compound  space group  system  method  result
orthorhombic Sc₃As₂S  Immm  (0 1 0) face, slab thickness = 8.0 Å  HSE03  density of states within about 0.2 eV of the Fermi level 0.272 states/eV per atom
TaWAu  -  film, in (100) orientation,, ca. 8 Å thick, outermost gold exchanged for platinum  HISS  density of states within about 0.2 eV of the Fermi level 0.421 states/eV per atom
hexagonal Y₃CuAl₃Ge₂  P6̄2m  (101̄0) face, slab thickness = 6.0 Å  HSE06  density of states within about 0.2 eV of the Fermi level 0.199 states/eV per atom
Mn5Fe  -  (010) film, about 11 Å thick, with V for the outermost Mn  PBEsol  density of states within about 0.2 eV of the Fermi level 1.379 states/eV per atom; spin polarisation near the Fermi level -0.47 %